[r2SCAN meta-GGA] rhombohedral lithium tantalate, vacancy-mediated O self-diffusion, q=+2 (remark: not checked against measurements): activation energy for one hop over the second-shortest distance (2.79 Å) = 1.17 eV
[r2SCAN on a learned potential's paths] Na2Cu(NO3)4 in P21/c, monoclinic, vacancy-mediated Na self-diffusion, ion charge: 1, path: the easiest: E_mig = 0.47 eV